Calculated properties

| crystal | space group | case | method | remark | result |
|---|---|---|---|---|---|
| hexagonal ditungsten trinitride | - | nanosheet, 3 layers thick | vdW-DF3-opt2 | - | cleaving energy 0.5 J/m^2 |
| Ge15C | P1 | neutral Ge vacancy (site 11 of 15), 32-atom cell | r²SCAN | doubtful: a label or description may not fit the structure that was computed | average nearest-neighbor outward relaxation at the defect site -0.543 angstrom |
| Pb₇Se₃SnTe₅ | #1 | indium substituting for lead (In_Pb) (site 2 of 7), on 1 of 14 sublattice sites | r²SCAN | - | lattice parameter along the a axis 4.509 angstrom; b-axis lattice constant 7.803 angstrom; cell length c 15.54 angstrom; average distance from the dopant site to its 6 nearest neighbors 3.100 angstrom; relative change in volume per atom -0.752 % |
| Ag₄Al₆Ca | #187 | palladium substituting for silver (Pd_Ag) (9-fold site), on 1 of 12 sublattice sites | GGA-PBEsol | - | ΔE_sub -2.0 eV |
| AlCu₄ | - | thin (110)-oriented layer, film thickness ~12 Å, {210}-oriented with respect to the parent cubic axes, Pt in place of the outermost Cu | HSE | - | density of states within about 0.2 eV of the Fermi energy 0.246 states/eV per atom |
| PtPdZn4 | C2/m | - | r²SCAN | - | mean atomic volume 14 A^3/atom |
| CuMnPd₁₄ | #123 | zinc substituting for palladium (Zn_Pd) (site 4 of 5), on 1 of 28 sublattice sites | GGA-PBEsol | - | ΔE_sub -1.1 eV |
| NbW | #129 | neutral niobium-on-tungsten antisite defect (Nb_W), 32 atoms/cell | vdW-DF3-opt2 | - | density of states within about 0.4 eV of the Fermi energy 0.698 states/eV per atom |
| O₅SrV₂ | #59 | chromium substituting for vanadium (Cr_V), on 1 of 8 sublattice sites | GGA-PBEsol | doubtful: it relaxed to a cell whose proportions differ from the given one's by over 8% | calculated max. energy gap near EF 0.282 eV; calculated E_LUMO − E_HOMO 0.080 eV |
| CdHgSSe | #31 | (100) face, 6.3 Å thick layer | BEEF-vdW | - | E_vac − E_VBM 6.1 eV |
| Li2HgSiSe4 | I-42m | (100) surface, 5.7 Å film | r²SCAN | - | E_vac − E_VBM 5.5 eV |
| Co₃Ni | #166 | (112̄0) face, 4.9 Å thick layer | vdW-DF-C09 | - | magnetization M 1.5 Bohr magnetons per atom |
| Cs5F4Cl | C2/m | (100) surface, 12.5 Å film | r²SCAN | doubtful | calculated E_gap 4.6 eV |
| Ba₂Bi₂SY₂ | #139 | (100) face, 12.9 Å thick layer | HSE12s | - | WF 2.6 eV |
| Ti5NbCN5 | P3m1 | neutral Ti vacancy (site 5 of 5), 48-atom cell | r2SCAN+SOC | - | density of states within about 0.4 eV of the Fermi energy 0.341 states/eV per atom |
| Ga₄LaNiRu₂ | #166 | - | GGA-PBEsol | - | mean atomic volume 17 A^3/atom |